Calculated properties

crystal, symmetry, system, method, remark, result
Zn(C2H5)2 adsorbed on Ru(0001) precovered with 3.1 Me-amd per nm², -, "1.59 nm² cell, Me-amd: N,N'-dimethylacetamidinate", RPBE//rev-vdW-DF2, the same calculation in rev-vdW-DF2 missed its lab check on clean surfaces, adsorption energy (negative if bound) 1.85 eV
wurtzite ZnO(0001) film sandwiched between two Mo(110) electrodes under short-circuit boundary conditions, -, "8 cation planes thick, bcc Mo strained to fit the film, single domain, at the interface that the polarization points toward", r²SCAN+rVV10, not checked against measurements; an interface reacted; the film reconstructed here, distance from the film's outermost cations to the electrode's first plane 2.34 Å; buckling of the electrode's first plane 0.10 Å; Bader charge of the nearer half of the electrode 4.12 e/nm²; mean Bader charge of the film's outermost O -1.20 e; greatest height of the film's O beyond its outermost cations 1.15 Å
the reaction Co(iPr-dad)2(g) + Al(CH3CH(CH2)CH3)3(g) → CoAl(s) + 3 CH3C(CH2)CH3(g) + 4 CH3CCH(g) + 4 HCN(g) + 15/2 H2(g), -, "iPr-dad: 1,4-diisopropyl-1,4-diazabutadiene", r²SCAN+rVV10//rev-vdW-DF2, "this method missed its lab check, putting depositions too far uphill", electronic reaction energy 18.99 eV; reaction free energy with each gas at 1 bar (200 °C) 4.63 eV; reaction free energy with each gas at 1 bar (300 °C) 2.14 eV; reaction free energy with each gas at 1 bar (400 °C) -0.36 eV
the reaction Ni(iPr-amd)2* → Ni(CH3CH(CH2)NC(CH3)NCH(CH3)CH3)(iPr-amd)* + H* on Al/Ni-terminated NiAl(110) precovered with 3.0 C2H5 per nm², -, "1.64 nm² cell, iPr-amd: N,N'-diisopropylacetamidinate", harmonic transition-state theory on rev-vdW-DF2, "this method missed its lab check on clean surfaces' barriers; the surface itself rearranges; may be too fast, as any rise to the separated fragments isn't counted", log10 of the forward rate constant in s⁻¹ (200 °C) -2.0; log10 of the forward rate constant in s⁻¹ (300 °C) 0.6; log10 of the forward rate constant in s⁻¹ (400 °C) 2.4
clean TiN(100) surface, -, "Si atom (in SiH2; bonded to 2 H, and to N of the surface) of the adsorbed product of the step SiH3* → SiH2* + H* (earlier: SiH3(NiPr2) dissociates at its bond to NiPr2), adsorption density 0.86 nm⁻²", r²SCAN ΔSCF on r²SCAN+rVV10 geometries, "its lab check passed, but had no case like this; the product may have lower forms", "core-level Si 2p3/2 binding energy (from the Fermi level, calibrated to one measured line) 100.50 eV"
Si on C's site near the interface of nitrided SiO2 on the polar faces of 4H-SiC, -, "0.4 Å into the 4H-SiC from interface 2, the C face, (000-1), of 4H-SiC against nitrided SiO2, at a site bonded to 1 O + 3 Si", DFT-r2SCAN, one site in one model; one charge is only metastable; a charge may be bound only by the small cell; the same calculation in HSE06 missed its lab check, transition level above valence band of 4H-SiC (0/-1) 3.15 eV; transition level above valence band of 4H-SiC (-1/-2) 3.48 eV
near-interface H interstitial in Si2N2O/Si(001), -, "interface 1, 0.5 Å deep in Si, 1 bonded Si neighbours when charged +1, 1 when charged -1", DFT-HSE06, one site in one model, "net spin moment (charge state -1) 0.00 μB; length of the H atom's shortest bond, to Si (charge state -1) 1.493 Å; intrinsic atomic orbital (IAO) charge of the H atom (charge state -1) -0.12 e"
ordered Hf0.5Zr0.5O2, Pc, "Y(Zr)–Ta(Hf) complex, polar orthorhombic phase, Hf and Zr in alternate (001) planes, charge -1, spin 1/2, about C1 symmetry, nucleus: O with 1 Ta at 2.09 Å, 2 Zr at 2.13 to 2.25 Å and 1 Hf at 2.28 Å, 2.09 Å from the atom with the most spin", DFT-HSE06, -, principal ¹⁷O hyperfine value (smallest in size) -3.16 MHz; principal ¹⁷O hyperfine value (middle in size) 4.11 MHz; principal ¹⁷O hyperfine value (largest in size) 5.71 MHz; core-polarization part of the isotropic ¹⁷O hyperfine coupling 0.35 MHz
monoclinic hafnium dioxide, -, "Sr(Hf)–Si(Hf) complex, lowest-energy configuration for each charge state", DFT-HSE06, not checked against measurements, "relaxation volume (charge -2, Fermi level at the valence band top) 13.2 Å³; relaxation volume (charge -2, Fermi level at the conduction band bottom) 13.1 Å³; slope of the formation energy with tensile biaxial strain in the (001) plane (charge -2, Fermi level at the valence band top) -227 meV/%; slope of the formation energy with tensile strain under uniaxial stress along [100] (charge -2, Fermi level at the valence band top) -214 meV/%"
2H-tungsten(IV) sulfide, -, "H(i)–Cl(S) complex, 2H polytype, at the measured lattice, charge -1, Cs symmetry, local vibrational mode: the 3rd highest of 5", DFT-r2SCAN, -, share of the mode's kinetic energy (on the defect's H) 0.98; angle of the motion from the c axis (for the defect's H) 78 degrees
the reaction Ti(N(CH3)2)2Cl2(g) + 3/2 [AlI3]2(g) + 9/2 H2(g) → TiAl(s) + 2 AlCl(g) + HN(CH3)2(g) + CH3NCH2(g) + 9 HI(g), -, -, CCSD(T) with measured sublimation enthalpies and rev-vdW-DF2's formation energy of the solid, -, reaction enthalpy at 298 K 14.78 eV
wurtzite gallium mononitride, -, "Fe(i) center, net charge: +2, number of unpaired electrons: 4", DFT-HSE06, the force constants are rough, on-site force constant of Fe (softest direction) 9.7 eV/Å²; on-site force constant of Fe (intermediate direction) 16.4 eV/Å²; on-site force constant of Fe (stiffest direction) 16.4 eV/Å²
Hf2Si2O5N2 with an amorphous structure, -, "reaction Si-O + HBr → Si-Br + H-O of one molecule with one Si-O bond, site selected for a low-energy activated complex, Si–O distance 1.61 Å, first shell of 3 O and 1 N for the attacked Si and 2 Si for the leaving O, Si–O–Si = 176°", r²SCAN on r²SCAN+rVV10 geometries, "barely checked against measurements; a learned potential made the glass; other bonds change too; probably about 0.2 eV too low, to judge by coupled cluster on molecules; the search is unsure in glasses with a metal; includes the molecule's move from another atom, where it may react more easily; the attacked bond doesn't fully break", activation barrier (from the molecule's lowest state beside the bond) 0.64 eV
clean Ta(110), -, "surface Ta atom (bonded to H and 10 Ta; level with the adsorbate-free surface's top heavy atom; one of 2 alike) beside reacted SiH(NMe2)3 (split into C6H18N3Si (on Ta) and H (on Ta)), adsorption density 0.81 nm⁻²", r²SCAN on r²SCAN+rVV10 geometries, other products may be lower, "Bader charge of Ta (ground state) 0.07 e; Bader charge of Ta (with the core hole, counting its charge) -0.63 e"
amorphous Ta2O5 surface carrying 4.7 × 10¹⁴ OH/cm², -, "band of the Ta-O stretch of OH bonded to Ta (the lower in wavenumber of 2 such; one mode per cell), 1.3 nm² surface cell", DFT-PBEsol, "one small patch, and a learned potential made the glass", mean length of the stretching bonds 1.995 Å
glassy Ga2O3, -, "Ga atom (with a share of the trapped electrons; neighbours O at 1.90, 1.93 and 1.96 Å; nearest metal Ga at 2.43 Å; 1.86 Å from the defect) at an O vacancy holding one H (charge -1; as H on metal; the missing O was bonded to 3 Ga; nearest metals Ga at 1.9 Å, Ga at 1.9 Å, Ga at 2.0 Å, Ga at 2.6 Å and Ga at 3.2 Å)", r²SCAN ΔSCF, "not checked against measurements; a learned potential made the glass; metals trap two of the electrons; without the cell's charged background, about 0.2 eV higher per unit of positive charge", core-level Ga 2p binding-energy shift (relative to its element's mean in the defect-free film) -0.44 eV
C replacing Si at the coincidence interface between Si-terminated NiSi2(111) and Si-terminated 3C-SiC(111), -, "solute on the most open Si site, one per 1.13 nm², 9:13 cell match, 13.9° rotation, SiC strain 2.9% and 2.9%", DFT-r2SCAN, "not checked against measurements; an idealized interface, with no sites tried inside the SiC", "segregation energy from its most stable form, off the lattice sites beside an empty Si site, in bulk NiSi2 (negative if bound) -0.85 eV"
c-boron nitride, -, "H(i)–S(N) complex, charge +1, spin 1/2, about Cs symmetry, nucleus: B with 3 N at 1.52 to 1.54 Å and 1 S at 1.78 Å, 2.57 Å from the atom with the most spin", r²SCAN on HSE06 geometries, this charge is never the stable one, quadrupole coupling eQVzz/h of ¹¹B 0.94 MHz; net spin on the atom (in its Voronoi cell) 0.030 electrons
diamond cubic Si, Fd-3m, "Zn on Si's site next to interstitial Si, net spin 1 μB at charge +1 and 0 μB at charge 0", DFT-r2SCAN, it has rearranged away from the named sites; such values missed their lab check, emission width at 0 K (electron capture at charge +1) 0.04 eV; emission width at 0 K (hole capture at charge 0) 0.04 eV
β-Si3N4(0001) with 6.0 F and 6.0 NH per nm², -, "C atom (bonded to 3 H and Al; one of 3 alike) of intact adsorbed AlMe3, adsorption density 0.67 nm⁻²", r²SCAN+rVV10, "at best metastable, as a reacted form is lower", shortest bond length C-H 1.09 Å; longest bond length C-H 1.10 Å; bond length C-Al 1.96 Å; height above the adsorbate-free surface's top heavy atom 2.2 Å
Al(acac)(CH3)2(ads) → Al(CH3)2(ads) + acac(ads) on Ni2Al3(10-11) with Al termination, -, acac: acetylacetonate, harmonic transition-state theory on rev-vdW-DF2, this method missed its lab check on barriers; DFT didn't follow the whole path, "log10 of the forward rate constant in s⁻¹ (200 °C) 2.1; log10 of the forward rate constant in s⁻¹ (300 °C) 4.2; log10 of the forward rate constant in s⁻¹ (400 °C) 5.7; log10 of the backward rate constant in s⁻¹ (300 °C, per site at unit coverages) 8.5; log10 of the reaction probability per collision from the gas (300 °C) 0.0"
AlN(10-10) surface with every topmost Al capped by one OH and every topmost N by one H, -, "surface O atom (bonded to H and Al, and to Si of the adsorbate; donating an H bond to O; level with the adsorbate-free surface's top heavy atom) beside intact adsorbed SiH2Cl2, adsorption density 1.08 nm⁻²", HSE06 ΔSCF on r²SCAN+rVV10 geometries, "its lab check passed, but had no case like this; the surface is metastable, as it has a lower form", "core-level O 1s binding energy (from the vacuum level of the adsorbate-free surface, calibrated to one measured line) 537.68 eV"
α-cristobalite SiO2(101) with 4.9 Q3 silanols (single Si-OH) per nm², -, "reaction O-Mn(EtCp)* + H2 → O-MnH* + EtCpH (co-reactant's ligand exchange; following O-H* + Mn(EtCp)2 → O-Mn(EtCp)* + EtCpH; the grafted Mn is bonded to one O and one OH of the surface), 1.63 nm² supercell", r²SCAN+rVV10, -, Bader charge of the reacting Mn atom at the transition state 1.33 e
near-interface H interstitial at Al2O3 on In0.5Ga0.5As(110), -, "0.1 Å into the amorphous Al2O3 from interface 2, the lower (110) face of In0.5Ga0.5As against Al2O3, bonded to 1 As at charge +1, bonded to 1 As at charge -1, Fermi level at the VBM of In0.5Ga0.5As, against H2 molecules", DFT-r2SCAN, one site in one model; not converged with the cell's size; not checked against measurements, formation energy (charge -1) 0.21 eV